First-principles data

At the r²SCAN level, the (11-20) surface of Ca2LaAg2Ge2 in R-3m (6.8 Å film) shows a vacuum work function of 3.30 eV.
According to LDA, the intermetallic NiBi (100) surface in Cmcm, No. 63 (t<sub>film</sub> = 3.7 Å) (remark: doubtful) has a vacuum work function of 4.50 eV.
At the r²SCAN level, the intermetallic MoPt<sub>5</sub> (010) surface in Cmmm, No. 65 (t<sub>film</sub> = 11.8 Å) shows a vacuum work function of 5.21 eV.
According to r²SCAN, the (11-20) surface of Hf<sub>2</sub>ZrNbN<sub>4</sub> (hafnium zirconium niobium nitride) in R-3m, No. 166 (t<sub>film</sub> = 4.7 Å) has a vacuum work function of 3.53 eV.
According to r²SCAN, the As1 Pt1 Sb1 (001) surface in P2<sub>1</sub>3, No. 198 (t<sub>film</sub> = 15.6 Å) has a vacuum work function of 5.06 eV.
According to r²SCAN, the intermetallic TaAu<sub>2</sub>Cu (110) surface in P4/mmm, No. 123 (t<sub>film</sub> = 8.2 Å) has a vacuum work function of 4.64 eV.
According to HISS, the (110) surface of Heusler ScCu2Ga in Fm-3m (10.8 Å film) has a vacuum work function of 3.97 eV.
At the HSE06 level, the intermetallic CoPt (001) surface in P4/nmm, No. 129 (t<sub>film</sub> = 21.7 Å) (remark: doubtful) shows a vacuum work function of 5.31 eV.
At the SOGGA level, the intermetallic Mg<sub>3</sub>YCu<sub>3</sub> (0001) surface in P6<sub>3</sub>/m, No. 176 (t<sub>film</sub> = 10.9 Å) shows a vacuum work function of 3.72 eV.
At the r2SCAN+D3(BJ)-ATM level, the (11-20) surface of CuS<sub>2</sub> (copper sulfide) in R-3m, No. 166 (t<sub>film</sub> = 12.7 Å) shows a vacuum work function of 5.17 eV.
At the r2SCAN+SOC level, the intermetallic VRuRhZn (110) surface in F-43m, No. 216 (t<sub>film</sub> = 4.2 Å) shows a vacuum work function of 4.85 eV.
According to LDA, a neutral iodine vacancy in a sheet of CdI<sub>2</sub> (cadmium iodide) (36-atom supercell) (remark: doubtful) has a vacuum work function of 4.07 eV.
At the r2SCAN+SOC level, the (100) surface of Pt<sub>8</sub>Ge (platinum germanide) in I4/mmm, No. 139 (t<sub>film</sub> = 8.3 Å) shows a vacuum work function of 5.12 eV.
According to r2SCAN+D3(BJ)-ATM, the (100) surface of Sc5SiTe4 in I4/m (13.6 Å film) has a vacuum work function of 3.21 eV.
According to WC, the (11-20) surface of BaAuO<sub>2</sub> (barium gold oxide) in P6<sub>3</sub>/mmc, No. 194 (t<sub>film</sub> = 8.4 Å) has a vacuum work function of 4.39 eV.
At the HSE06 level, the intermetallic MgCu<sub>5</sub> (10-10) surface in R32, No. 155 (t<sub>film</sub> = 6.5 Å) shows a vacuum work function of 3.75 eV.